Simulation summary

1. atomic N adsorbed on bare α-MoO3(010), adsorbate surface density 0.77 × 10¹⁸ m⁻²: r2SCAN+rVV10 (remark: at best metastable, as a reacted form is lower in r2SCAN+rVV10; a bond of the surface opens) deformation energy of the surface 2.24 eV, interaction energy of the deformed adsorbate and surface -4.38 eV, nonlocal dispersion term of the adsorption energy -0.10 eV, zero-point energy change on adsorption 0.10 eV, highest harmonic wavenumber of the adsorbate 1253 cm-1
2. self-adsorbed W atom on the (111) plane of body-centred cubic W, larger supercell (135 sites), unreconstructed surface: r2SCAN (remark: this method missed its lab check; this ideal face wouldn't be stable in equilibrium) migration barrier 2.58 eV
3. PtSi [Pnma], free-standing 0.54 nm thick (010) film, 3 atomic layers: r2SCAN (remark: this method missed its lab check on elements' work functions) work function 4.91 eV
4. gaseous AlH2(NEt2), name: (diethylamido)dihydridoaluminium: CCSD(T)//ωB97X-D3(BJ) (remark: not checked against measurements; the ion is at best metastable) adiabatic electron affinity -0.03 eV, anion vertical detachment energy 0.58 eV
5. H loss from cyclo[CH(O)CHCHCHCHCH]* to the surface, giving cyclo[CCHCH(O)CHCHCH]* + H*, on Ir(211): harmonic transition-state theory on rev-vdW-DF2 (remark: this method missed its lab check on barriers) log10 of the forward rate constant in s⁻¹ (200 °C) 6.2, log10 of the forward rate constant in s⁻¹ (300 °C) 7.3, log10 of the forward rate constant in s⁻¹ (400 °C) 8.2, log10 of the backward rate constant in s⁻¹ (300 °C, per site at unit coverages) 8.2
6. adlayer of dmap on Al-terminated θ-CuAl2(001), 1.83 nm² cell, dmap: 1-dimethylamino-2-propoxide: rev-vdW-DF2 (remark: not checked against measurements; the surface itself rearranges; may be far too high, as forms that rebuild the surface were set aside) mean formation energy per adsorbate (4.4 per nm², against CH4(g), H2O(g), NH3(g) and H2(g)) 3.20 eV
7. pristine NiAl (110) facet, surface Al atom (bonded to 6 Ni and 3 Al, and to O of the adsorbate; 0.1 Å above the adsorbate-free surface's top heavy atom; one of 3 alike) beside reacted O3 (split into 3 × O (on Al and Ni)), adsorbed at a surface density of 1.08 × 10¹⁴ per cm²: RPBE ΔSCF on r2SCAN+rVV10 geometries (remark: its lab check passed, but had no case like this; its calibration, in a metal, may not carry over; other products may be lower) core-level Al 2p3/2 binding energy (from the Fermi level, calibrated to one measured line) 72.75 eV
8. TiO2 in the anatase structure with Ti-site substitution of 6 Sn per 8 f.u., single SQS, relaxed to zero stress, space group C2/m, ideal anatase axes with a ≤ b, single domain at 0 K and constant strain: PBEsol (remark: the same calculation in r2SCAN+rVV10 missed its lab check) permittivity between fields of ±1 MV/cm (along b) 15.5, polarization induced by 1 MV/cm (along b) 1.28 μC/cm², energy density stored at 1 MV/cm (along b) 0.64 J/cm³
9. amorphous SiO2 with 4.1×10¹⁴ OH/cm², tricarbonyl(1,3-cyclohexadiene)ruthenium adsorbed, 1.45 nm² periodic slab model: r2SCAN+rVV10 (remark: one patch of a glass that a learned potential made; the slab has a lower form) change in the cell's dipole moment on adsorption (positive if its positive end points outward) 0.18 e Å, zero-point correction to the adsorption energy 0.05 eV, harmonic entropy of adsorption (250 °C, 1 bar) -212 J/(mol K)
10. Mo3Al [Pm-3n], free-standing 0.6 nm diameter [111] nanowire, 16 atoms per repeat, as Al4Mo12: PBEsol + non-self-consistent spin-orbit coupling on rescaled r2SCAN geometries (remark: functionals differ widely on its moments; its moments gain little, and may vanish with more k-points; run without spin, though it may be magnetic) density of states at the Fermi level 0.966 states/(eV atom)
11. the reaction RhCl(CO)2* → Rh(CO)2* + Cl* on Al/Rh-terminated RhAl(110): harmonic transition-state theory on RPBE//rev-vdW-DF2 (remark: it probably has a faster way to split; no saddle was found on the path) log10 of the forward rate constant in s⁻¹ (200 °C) 12.5, log10 of the forward rate constant in s⁻¹ (300 °C) 12.8, log10 of the forward rate constant in s⁻¹ (400 °C) 13.0, log10 of the backward rate constant in s⁻¹ (300 °C, per site at unit coverages) 5.9, log10 of the reaction probability per collision from the gas (300 °C) 0.0
12. aqueous half-reaction [CoF4(H2O)2]⁻ + e⁻ ⇌ [CoF4]²⁻ + 2 H2O: ωB97M-V/C-PCM//B3LYP-D4 with no outer waters and a literature proton hydration energy (remark: the same calculation in ωB97M-V/SMD missed its lab check) standard reduction potential vs SHE 1.40 V
13. layer-ordered wurtzite AlN with dopants filling adjoining basal planes in succession (Mg on 12.5% and Zr on 12.5% of all cation sites), Al36Mg6Zr6N48 supercell, zero stress: HSE06 (remark: the same calculation in r2SCAN+rVV10 missed its lab check) optical permittivity perpendicular to c 4.66, optical permittivity along c 4.68
14. FeSi-type ruthenium monosilicide [P2_13, No. 198], As_{i} center: HSE06 (remark: a lower state may be missing; the guest may have taken a host atom's site; this method missed its lab check) highest stable charge 1 e, lowest stable charge 0.00 e
15. hydroxylated α-Al2O3(0001), with 15.3 bridging OH per nm², Al atom (bonded to 2 C and Cl, and to O of the surface) of intact adsorbed AlMe2Cl, coverage 0.73 per nm²: r2SCAN ΔSCF on r2SCAN+rVV10 geometries (remark: its lab check passed, but had no case like this) core-level Al 2p3/2 binding-energy shift (relative to the substrate's own line) 0.03 eV, initial-state part of the Al 2p3/2 shift (relative to the substrate's own line) -0.13 eV, final-state (screening) part of the Al 2p3/2 shift (relative to the substrate's own line) 0.16 eV
16. a free-standing (-111) film of 3 cation layers cut from monoclinic (P21/c) ZrO2, with 4 × (O replaced by 2 F) on each face per 44 Å² cell: one-shot HSE06 on r2SCAN+rVV10 orbitals and geometries (remark: this method missed its lab check; the k-mesh can miss a band edge) ionisation energy (from the bulk band edge, mean of both faces) 10.41 eV
17. 4H-SiC [P63mc], Co on Si's site, 4H polytype, charge 0, spin 1/2, on the hexagonal site of Si, about Cs symmetry, nucleus: Co with 4 C at 1.92 to 1.96 Å, part of the defect and with the most spin: HSE06 (remark: may be spin-contaminated) net spin on the atom (in its Voronoi cell) 1.468 electrons, net s spin on the atom (in its PAW sphere) 0.011 electrons, net p spin on the atom (in its PAW sphere) 0.002 electrons, net d spin on the atom (in its PAW sphere) 1.375 electrons
18. gas-phase oxidative addition Ru(dmbd)(CO)2 + SiH2Cl2 → RuH(SiHCl2)(dmbd)(CO)2, dmbd: 2,3-dimethylbutadiene: collision theory for hard spheres 5 Å across (remark: not checked against measurements; no saddle was found, and the real rate may be far lower; may be far slower at low pressure) log10 of an upper bound on the rate constant in cm³ molecule⁻¹ s⁻¹ (100 °C, high-pressure limit) -9.6, log10 of an upper bound on the rate constant in cm³ molecule⁻¹ s⁻¹ (200 °C, high-pressure limit) -9.5, log10 of an upper bound on the rate constant in cm³ molecule⁻¹ s⁻¹ (300 °C, high-pressure limit) -9.5, log10 of an upper bound on the rate constant in cm³ molecule⁻¹ s⁻¹ (400 °C, high-pressure limit) -9.5
19. CH3N_ads → CH3_ads + N_ads on silicon-terminated Mo5Si3(110): RPBE//rev-vdW-DF2 (remark: not checked against measurements) reaction energy (each species adsorbed separately) 0.19 eV
20. gaseous Rh(OMe)2⁻, triplet, rearranged, anion of: dimethoxorhodium: ωB97X-D3(BJ) zero-point energy 2.184 eV
21. Ni2YGe2 [I4/mmm, No. 139], r²SCAN geometry: r2SCAN with spin–orbit coupling + Boltzmann transport with a constant relaxation time (remark: the same calculation in r2SCAN missed its lab check on Hall coefficients for a constant mean free path) ordinary weak-field Hall coefficient at 295 K (negative if electron-like) (field along a) 2.14 ×10⁻¹⁰ m³/C, ordinary weak-field Hall coefficient at 295 K (negative if electron-like) (field along c) -1.13 ×10⁻¹⁰ m³/C, ordinary weak-field Hall coefficient at 295 K (negative if electron-like) (averaged over directions) 1.05 ×10⁻¹⁰ m³/C
22. stack of MoS2, WS2 and WS2 (bottom to top) in AbA BcB AbA stacking, site letters run upward, cations lowercase and anions uppercase, layers constrained to equal in-plane lattice constants: r2SCAN+rVV10 (remark: not checked against measurements) valence band maximum relative to the vacuum above (at Γ) -5.387 eV, share of the valence band maximum on layer 1 from the bottom 14 %, share of the valence band maximum on layer 2 from the bottom 62 %, share of the valence band maximum on layer 3 from the bottom 24 %, conduction band minimum relative to the vacuum above (at K) -4.359 eV, share of the conduction band minimum on layer 1 from the bottom 100 %
23. •N≡Ga3 center near the Si3N4 interface with polar GaN surfaces, 0.8 Å into the GaN from interface 2, the N face, (000-1), of GaN against Si3N4, total charge +1, reaction: N-H + H on an anion → bare N + H2: HSE06 (remark: one path at one site in one model; the end was held apart, and is no minimum; a lower spin state wasn't relaxed; not checked against measurements) reaction energy (final less initial state) 5.76 eV
24. the gas-phase dissociative ionization e⁻ + Ru(NMe2) → Ru⁺ + NMe2 + 2 e⁻: CCSD(T)//ωB97X-D3(BJ) (remark: not checked against measurements; an atom's spin-orbit lowering may be too small) thermochemical threshold energy at 0 K 9.51 eV